DFT results

initially bare Rh(111), after adsorbing 16.1 Cl per nm², 0.75 nm² cell by r2SCAN+rVV10 (remark: a rebuilt layer, which a real surface needn't reach; from a provisional projection; r2SCAN+rVV10's magnetism here may be an artefact) -> avg. ICOHP (Rh–Rh back bonds, intact), before modification, surface Rh binding 1 added Cl -1.26 eV, ICOHP_avg,after of retained Rh–Rh back bonds for surface Rh coordinated by 1 added Cl -1.24 eV